Compound  Functional  Remark  Insulator mass density ρ [g cm⁻³]  High-frequency dielectric constant of the insulator
a-Hf0.8Si0.2O1.22N0.52 deposited on GaN  r²SCAN  a learned potential made the glass  8.021  4.433
a-Ga0.8Nb0.2O1.7 deposited on 4H-SiC  r²SCAN  a learned potential made the glass  4.458  3.368
a-Mg0.6Zr0.4O1.4 deposited on single-layer MoS2  r²SCAN  a learned potential made the glass; this method failed its lab check  4.091  3.584
amorphous Ga0.9Hf0.1O1.33N0.15 on Ge  r²SCAN  a learned potential made the glass; this method failed its lab check  5.635  3.754
a-Dy0.9Si0.1O1.55 deposited on GaN  r²SCAN  a learned potential made the glass  7.608  3.649
a-Si0.7Ta0.3O2.15 deposited on GaN  r²SCAN  a learned potential made the glass  3.648  2.543
a-Al2Ti2O7 deposited on InAs  r²SCAN  a learned potential made the glass; this method failed its lab check  3.139  3.646
a-Si0.7Ta0.3O1.84N0.2 deposited on 4H-SiC  r²SCAN  a learned potential made the glass  3.899  2.778
a-B0.9Al0.1O1.5 deposited on Si  r²SCAN  a learned potential made the glass; this method failed its lab check  1.621  1.967
a-Hf0.8Zr0.2O1.45N0.36 deposited on Si  r²SCAN  a learned potential made the glass; this method failed its lab check  8.657  4.859
a-Si0.8Mg0.2O1.8 deposited on 4H-SiC  r²SCAN  a learned potential made the glass  2.245  2.160
amorphous La0.6Ta0.4O1.38N0.35 on GaN  r²SCAN  a learned potential made the glass  6.923  4.540